Calculations on MgIn$_{2}$P$_{2}$ in P6$_{3}$/mmc with r2SCAN+D4 yield a density of states within about 0.2 eV of the Fermi level of 0.034 states/eV per atom.
Calculations on TiTaMoCo in F-43m with r2SCAN (remark: doubtful) yield a density of states within about 0.2 eV of the Fermi level of 0.499 states/eV per atom.
Calculations on a (100) film of TiNb2Ga2 (about 14 Å thick (on the ordered crystal's own axes), with In for the outermost Ga) with r2SCAN yield a density of states within about 0.2 eV of the Fermi level of 0.600 states/eV per atom, a spin polarisation near the Fermi level of -5.89 % and a largest spin moment on one atom of 0.791 μB.
Calculations on a (110)-oriented film of CaScAu$_{4}$ (about 10 Å thick, with Cu for the outermost Au) with PBEsol yield a density of states within about 0.2 eV of the Fermi level of 0.596 states/eV per atom.
Calculations on a (110)-oriented film of ScZrPtPd (about 9 Å thick, with Cu for the outermost Pd) with r2SCAN yield a density of states within about 0.2 eV of the Fermi level of 0.802 states/eV per atom.
Calculations on Fe$_{3}$Pt$_{4}$Ni$_{2}$ in C2/m with r2SCAN yield a density of states within about 0.2 eV of the Fermi level of 0.600 states/eV per atom, a spin polarisation near the Fermi level of -56.99 % and a largest spin moment on one atom of 3.383 μB.
With PBEsol, we obtain for the (100) surface of Ti$_{3}$Ga in Pmmn (9.2 Å film) a density of states within about 0.2 eV of the Fermi level of 1.235 states/eV per atom.
Calculations on the (11-20) surface of BaLaNi$_{2}$As$_{2}$ in P-3m1 (6.2 Å film) with PBEsol yield a density of states within about 0.2 eV of the Fermi level of 1.152 states/eV per atom.
Calculations on Ti$_{3}$Mo$_{2}$Zn in P4/mmm with r2SCAN (remark: doubtful: the average over energy may be far from the value at the Fermi level itself, and can even change the other way) yield a density of states within about 0.2 eV of the Fermi level of 1.124 states/eV per atom.
Calculations on the (110) surface of RhAg3Zn4 in P4/mmm (4.3 Å film) with HISS (remark: doubtful) yield a density of states within about 0.2 eV of the Fermi level of 0.220 states/eV per atom.
With PBEsol, we obtain for the (11-20) surface of Pt$_{2}$NiSi$_{4}$ in R-3m (3.8 Å film) a density of states within about 0.2 eV of the Fermi level of 0.349 states/eV per atom.
With PBEsol, we obtain for Ag4Al3 in C2/m a density of states within about 0.2 eV of the Fermi level of 0.294 states/eV per atom.
Calculations on the (11-20) surface of LaFe$_{2}$Si in R-3m (8.1 Å film) with optPBE-vdW yield a density of states within about 0.2 eV of the Fermi level of 0.993 states/eV per atom, a spin polarisation near the Fermi level of -15.07 % and a largest spin moment on one atom of 2.042 μB.
With PBEsol, we obtain for the (101) surface of SrRh$_{2}$Sn$_{2}$ in I4/mmm (8.2 Å film) a density of states within about 0.2 eV of the Fermi level of 0.495 states/eV per atom.
With PBEsol, we obtain for a (110)-oriented film of LiCaCoH$_{6}$ (about 9 Å thick, with Br for the outermost H) a density of states within about 0.2 eV of the Fermi level of 0.158 states/eV per atom.
Calculations on the (110) surface of ScZrN$_{2}$ in P4/mmm (9.0 Å film) with r2SCAN yield a density of states within about 0.2 eV of the Fermi level of 0.182 states/eV per atom.